Simulation summary

Formula  Space group  Case  Functional  Remark  Formation energy [eV/atom]
Cr1 Ga2 Ni1 Rh4  P4/mmm  -  optB86b-vdW  doubtful: it includes the strain energy of another functional's geometry  -0.35
Co8 Cr1 Ti1 W2  P3m1  -  PBEsol  -  -0.06
Ag3 Ir4 W1  I4/mmm  -  TM  -  0.34
In5 K7 O16 Sb4  P2  -  HSE06  doubtful: it includes the strain energy of another functional's geometry  -1.28
O4 Ti1 W1  C2/m  -  PBEsol  -  -2.44
Cd1 Cl6 In2 Sr1  R3  -  LDA  doubtful: it relaxed to a cell whose proportions differ from the given one's by over 8%  -1.58
C12H4I4O2S4  P-1  -  r2SCAN+D3(BJ)  -  0.02
TiBi  P63/mmc  started as NiAs type  LAK  doubtful: it includes the strain energy of another functional's geometry  0.03